DFT results

Compound & Space group & Method & Volume [Å³/atom] \\
\hline
AlHg$_2$LiO$_4$ & P2/c & PBEsol & 14.1 \\